transition-state theory on ωB97M-V//r²SCAN+rVV10 run on amorphous SiO2 surface with an OH density of 4.1 nm⁻², reaction Ru(tmm)(CO)3 → Ru(tmm)(CO)2* + CO (Ru(tmm)(CO)3 = tricarbonyl(trimethylenemethane)ruthenium) at a full inhibitor layer of butanoic acid (bound by nPrCOOH + OH* → C4H7O2* + H2O; 3.4 per nm²), 1.45 nm² periodic slab, gas held at 10 Pa (remark: not checked against measurements; an unconfirmed saddle; one patch of a glass that a learned potential made; the slab has a lower form; with estimated vibrations) finished: Arrhenius activation energy of the reaction from the adsorbed state at 250 °C = 1.65 eV, decadic logarithm of the rate coefficient in s⁻¹ for reaction out of the adsorbed state at 250 °C = -4.0, log10(k_−1/s⁻¹) for the reverse step at 250 °C = 10.7, log10 of the reaction probability per surface collision at 250 °C = -15.4